First-principles data

Nb$_{2}$NiTe$_{4}$ (P$\bar{3}$m1, no. 164); r²SCAN+rVV10; exfoliation energy: 23.8 meV/Å²; exfoliation energy without the dispersion term: 4.01 meV/Å²
LuIrBr (P$\bar{3}$m1, no. 164); r²SCAN+rVV10; exfoliation energy: 13.85 meV/Å²
ZrSI (Cmcm, no. 63); r²SCAN+rVV10; exfoliation energy: 16.6 meV/Å²
Mg$_{4}$NiO$_{4}$(OH)$_{2}$ (P$\bar{3}$m1, no. 164); r²SCAN+U+rVV10; exfoliation energy: 40.4 meV/Å²
chromium(III) oxychloride (CrOCl) (Pmmn, no. 59); r²SCAN+rVV10; exfoliation energy: 15.3 meV/Å²; exfoliation energy without the dispersion term: 2.3 meV/Å²
Bi2In2Te5 (P-3m1); vdW-DF-cx; exfoliation energy: 26.6 meV/Å²; depth of a free layer's highest filled level below the vacuum's: 4.664 eV; net moment of a free layer: 0 μB per nm²; calculated excess of a free layer's band gap over the crystal's: 0.00 eV; step in the vacuum level across a free layer: 0.00 eV
AgCrP2Se6 (C2); r²SCAN+rVV10; exfoliation energy: 16.9 meV/Å²
MoTe2 (P21/m); r²SCAN+D4; exfoliation energy: 18.4 meV/Å²; exfoliation energy without the dispersion term: 4.02 meV/Å²